First-principles data

| compound | symmetry | case | theory | remark | result |
|---|---|---|---|---|---|
| the aqueous cleavage of the Si-O bond of Si(OH)-O at a corner of the cage Si4O6, whose other corners bear H (a cluster model of SiO2) by HF | - | 3 further explicit waters, etchant at 1 mol/L, associative path | ωB97M-V/C-PCM//B3LYP-D4 | this method missed its lab check; in ωB97M-V/SMD it lies below a neighboring minimum, so is no barrier from that side | Gibbs energy of the second transition state relative to the separated reactants (Si-O breaks and H transfer, 25 °C) 27.5 kJ/mol |
| the gas-phase dissociation SnMe3(OSiH3) → SnMe3 + SiH3O | - | - | PBE0-D3(BJ)//ωB97X-D3(BJ) | not checked against measurements | bond dissociation energy at 0 K 4.21 eV |
| CO2 adsorbed on 4H-SiC(0001) with monolayer H termination of the top Si atoms | - | adsorbed without dissociation, 1.02/nm² | r2SCAN+rVV10 | - | deformation energy of the surface 0.00 eV; deformation energy of the adsorbate 0.00 eV; interaction energy of the deformed adsorbate and surface -0.13 eV; nonlocal dispersion term of the adsorption energy -0.10 eV; zero-point energy change on adsorption 0.01 eV; highest harmonic wavenumber of the adsorbate 2407 cm-1 |
| zinc-blende BP | F-43m, No. 216 | point defect Hf_B, relaxed off-site Hf configuration, +1 charge state | r²SCAN | - | distance from Hf to P (the 3 nearest P among the neighbors of Hf and of its starting site) 2.32 Å; stretching force constant between Hf and P (the 3 nearest P among the neighbors of Hf and of its starting site) 18.2 eV/Å²; distance from Hf to B (the 3 nearest B among the neighbors of Hf and of its starting site) 2.59 Å; stretching force constant between Hf and B (the 3 nearest B among the neighbors of Hf and of its starting site) 2.3 eV/Å²; distance from Hf to P (the 4th nearest P among the neighbors of Hf and of its starting site) 2.71 Å; stretching force constant between Hf and P (the 4th nearest P among the neighbors of Hf and of its starting site) 4.3 eV/Å² |
| substitutional Al on an In site with added H near the amorphous Al2O3/amorphous In3GaZn2O8 interface | - | a-Al2O3 side of interface 1, d = 0.1 Å | HISS | one site in one model; includes a wider rearrangement of the stack; its depth differs with its charge; the same calculation in HSE06 missed its lab check | transition level above valence band of amorphous In3GaZn2O8 (+3/+1) 1.23 eV |
| product complex of the gas-phase reaction Zr(N(CH3)2)4 + Si(NH2)4 → Zr(NHSi(NH2)3)(N(CH3)2)3 + HN(CH3)2 | - | singlet; second reactant: a molecular model of an amino group; surface modeled: silicon nitride | PBE0-D3(BJ)//ωB97X-D3(BJ) | not checked against measurements | enthalpy at 298 K relative to the separated reactants -88.8 kJ/mol |
| SiI2OCH(CH2N(CH3)2)(CH3) at the Ni/Si-terminated NiSi(111) surface | - | - | optB88-vdW//rev-vdW-DF2 | the same calculation in rev-vdW-DF2 missed its lab check | formation energy (against CH4(g), NH3(g), H2O(g), SiH4(g), HI(g) and H2(g)) -0.18 eV |
| elementary step AlCl3F* + * → AlCl2F* + Cl* on Al3Ti(110) with Al termination | - | - | optB88-vdW//rev-vdW-DF2 | this method puts whole depositions too far uphill | reaction energy (each species adsorbed separately) -0.27 eV |
| low-density amorphous InGaZnO4 (5.53 g/cm³) | - | In atom (bonded to 6 O; 3.01 Å from the defect) at an O vacancy holding two H (charge +2; as one H on metal and a hydroxyl; the missing O was bonded to 2 In and 2 Zn; nearest metals In at 1.9 Å, In at 2.1 Å, Zn at 2.4 Å, Zn at 3.1 Å and Ga at 3.6 Å) | r²SCAN | such values missed their lab check, which had only other elements; a learned potential made the glass | quadrupole coupling C_Q of ¹¹⁵In 235 MHz; field-gradient asymmetry η 0.80 |
| amorphous InGaO_x (In/Ga = 2/1) | - | O atom (neighbours Ga at 1.86 Å (which has 4 O), In at 2.14 Å (5 O), In at 2.24 Å (7 O), In at 2.26 Å (4 O); 2.97 Å from the defect) at an O vacancy (charge +1; the missing O was bonded to 2 In and 1 Ga; nearest metals In at 1.8 Å, In at 2.1 Å, Ga at 2.6 Å, Ga at 3.2 Å and Ga at 3.4 Å) | r²SCAN | not checked against measurements; a learned potential made the glass; this form is never the stable one in HSE06 | isotropic ¹⁷O hyperfine coupling -44.4 MHz; principal ¹⁷O hyperfine value (smallest in size) -37.1 MHz; principal ¹⁷O hyperfine value (middle in size) -37.3 MHz; principal ¹⁷O hyperfine value (largest in size) -58.9 MHz |
| gas-phase dissociation Zr(OiPr) → Zr + OiPr | - | - | PBE0-D3(BJ)//ωB97X-D3(BJ) | not checked against measurements; an atom's spin-orbit lowering may be too small | bond dissociation energy at 0 K 4.82 eV |
| amorphous Al2O3 with 7.2 F per nm² | - | surface F atom (bonded to Al; accepting an H bond from O; 0.4 Å above the adsorbate-free surface's top heavy atom) beside intact adsorbed H2O, coverage 0.90 per nm² | PBEsol ΔSCF on r2SCAN+rVV10 geometries | its lab check passed, but had no case like this; one small patch, and a learned potential made the glass; the surface is metastable, as it has a lower form; a bond of the surface opens | core-level F 1s binding energy (from the vacuum level of the adsorbate-free surface, calibrated to one measured line) 691.61 eV |
| free-standing wurtzite (P6_3mc) AlN(10-10) slab with 2 cation layers | - | before adsorption | r2SCAN+rVV10 | not checked against measurements; it may have no barrier to the lower form; only metastable | polar displacement in the film's middle as a share of the bulk's (along the bulk's direction) 116 %; polar displacement of the cations relative to the anions in the film's middle (in-plane magnitude) 0.681 Å; polar displacement of the cations relative to the anions in the film's middle (out-of-plane magnitude) 0.000 Å |
| GaAs (space group F-43m) doped with 8.1×10²⁰ cm⁻³ Ge occupying 3.7% of the As sublattice | - | regularly spaced neutral dopants, constrained to the pristine r2SCAN cell, no SO coupling | LAK on r2SCAN geometries | not checked against measurements | energy of the conduction valley at L relative to the band edge (undoped host) 0.272 eV; change on doping in the energy of the conduction valley at L relative to the band edge -0.007 eV |
| the gas-phase dissociation CH2CN → CHCN + H | - | parent molecule: cyanomethyl radical | B2GP-PLYP-D3(BJ)//ωB97X-D3(BJ) | not checked against measurements; spin-contaminated | bond dissociation energy at 0 K 4.45 eV |
| Tc + Cs system (two neutral atoms in free space) | - | lowest unrestricted SCF solution located | scalar-relativistic Hartree-Fock | unlike r2SCAN's | net number of unpaired spins (0.5 Å apart) 2; net number of unpaired spins (0.6 Å apart) 4; net number of unpaired spins (1.8 Å apart) 2; net number of unpaired spins (2 Å apart) 4; net number of unpaired spins (2.2 Å apart) 4 |